First-principles data

* Fm-3m KCl(100) on Pm-3m BaZrO3(110), fit 2: r2SCAN+rVV10 work of interfacial separation 0.453 J/m^2, shortest interatomic distance across the interface 2.54 angstrom, interface dipole potential -0.939 eV
* BaSnO3(110) [Pm-3m] with a LaScO3(001) [Pnma] overlayer: r2SCAN+rVV10 work of interfacial separation 3.23 J/m^2, shortest interatomic distance across the interface 2.03 angstrom, interface dipole potential -0.183 eV
* TiP2S6(110) [Fdd2] with an InSe(0001) [R3m] overlayer: r2SCAN+rVV10 work of interfacial separation 0.146 J/m^2, shortest interatomic distance across the interface 3.46 angstrom, interface dipole potential -0.174 eV
* AlInAs2(112) [P-4m2] [zincblende (110)] with a ScVO4(101) [I41/amd] overlayer: r2SCAN+rVV10 work of interfacial separation 0.612 J/m^2, shortest interatomic distance across the interface 1.84 angstrom, interface dipole potential -1.42 eV
* MoS2(0001) [P63/mmc] with a CaTa4O11(10-12) [P6322] overlayer: r2SCAN+rVV10 work of interfacial separation 0.253 J/m^2, shortest interatomic distance across the interface 2.84 angstrom, interface dipole potential 0.706 eV
* RhSi(111) [P213] with a Pd2Si(0001) [P-62m] overlayer: r2SCAN+rVV10 work of interfacial separation 4.19 J/m^2, shortest interatomic distance across the interface 2.41 angstrom, Φ(Pd2Si) − Φ(RhSi) -0.332 eV
* Rb2HgO2(001) [I4/mmm] with a ZnS(110) [F-43m] overlayer, fit 2: r2SCAN+rVV10 work of interfacial separation 0.170 J/m^2, shortest interatomic distance across the interface 3.35 angstrom, interface dipole potential 0.451 eV
* BeO(11-20) [P63mc] with a CsPbF3(110) [Pm-3m] overlayer: r2SCAN+rVV10 work of interfacial separation 0.807 J/m^2, shortest interatomic distance across the interface 1.58 angstrom, interface dipole potential -1.30 eV
* NaF(100) [Fm-3m] with a TiN(100) [Fm-3m] overlayer, fit 2: r2SCAN+rVV10 (remark: this method failed a lab check: work of separation) work of interfacial separation 0.345 J/m^2
* YbHg(110) [Pm-3m] with a Li(100) [Im-3m] overlayer: r2SCAN+rVV10 work of interfacial separation 1.16 J/m^2, shortest interatomic distance across the interface 2.74 angstrom, Φ(Li) − Φ(YbHg) -0.439 eV
* Cmcm ZrTe5(010) on Fm-3m Au(111): r2SCAN+rVV10 work of interfacial separation 0.537 J/m^2, shortest interatomic distance across the interface 2.77 angstrom, Φ(ZrTe5) − Φ(Au) -0.907 eV
* GaAs(110) [F-43m] with a ThS2(011) [Pnma] overlayer: r2SCAN+rVV10 work of interfacial separation 0.841 J/m^2, shortest interatomic distance across the interface 2.35 angstrom, interface dipole potential -0.153 eV
* ZrSiO4(110) [I41/amd] with a Ta3N5(110) [Cmcm] overlayer: r2SCAN+rVV10 work of interfacial separation 1.13 J/m^2, shortest interatomic distance across the interface 2.08 angstrom, interface dipole potential -0.133 eV
* Mg(0001) [P63/mmc] with a ZrAl3(001) [I4/mmm] overlayer: r2SCAN+rVV10 work of interfacial separation 1.80 J/m^2, shortest interatomic distance across the interface 2.84 angstrom, Φ(ZrAl3) − Φ(Mg) 0.405 eV
* Fm-3m InTe(100) on I4/mcm Mo5Si3(100): r2SCAN+rVV10 work of interfacial separation 1.95 J/m^2, shortest interatomic distance across the interface 2.71 angstrom, Φ(InTe) − Φ(Mo5Si3) 0.110 eV
* AgAlTe2(110) [I-42d] with a Sr4As2O(101) [I4/mmm] overlayer: r2SCAN+rVV10 work of interfacial separation 0.797 J/m^2, shortest interatomic distance across the interface 2.40 angstrom, interface dipole potential -1.93 eV
* CuAlS2(110) [I-42d] with a CuGaS2(110) [I-42d] overlayer: r2SCAN+rVV10 work of interfacial separation 1.49 J/m^2, shortest interatomic distance across the interface 2.26 angstrom, interface dipole potential -0.0677 eV
* BaHfN2(001) [P4/nmm] with a Sr3Sn2O7(100) [Cmcm] overlayer: r2SCAN+rVV10 work of interfacial separation 1.58 J/m^2, shortest interatomic distance across the interface 2.49 angstrom, interface dipole potential 0.556 eV
* CuInSe2(101) [I-42d] with a Zn2SnO4(001) [Imma] [spinel (100)] overlayer: r2SCAN+rVV10 work of interfacial separation 0.745 J/m^2, shortest interatomic distance across the interface 1.95 angstrom, interface dipole potential -0.369 eV
* Cmcm Sr2Ta2O7(010) on F-43m InP(100): r2SCAN+rVV10 work of interfacial separation 0.732 J/m^2, shortest interatomic distance across the interface 2.26 angstrom, interface dipole potential -0.341 eV
* LaAlO3(110) [Pm-3m] with a NbAu2(10-10) [P6/mmm] overlayer, fit 2: r2SCAN+rVV10 (remark: this method failed a lab check: work of separation) work of interfacial separation 2.09 J/m^2
* MoTe2(0001) [P63/mmc] with a RuTe2(110) [Pa-3] overlayer, fit 2: r2SCAN+rVV10 work of interfacial separation 0.297 J/m^2, shortest interatomic distance across the interface 3.36 angstrom, interface dipole potential 0.145 eV
* Bi4Si3O12(100) [I-43d] with a Mo(100) [Im-3m] overlayer: r2SCAN+rVV10 (remark: this method failed a lab check: work of separation) work of interfacial separation 2.27 J/m^2
* CuGaSe2(110) [I-42d] with a NaLuS2(10-14) [R-3m] overlayer, fit 3: r2SCAN+rVV10 work of interfacial separation 0.618 J/m^2, shortest interatomic distance across the interface 2.31 angstrom, interface dipole potential -1.40 eV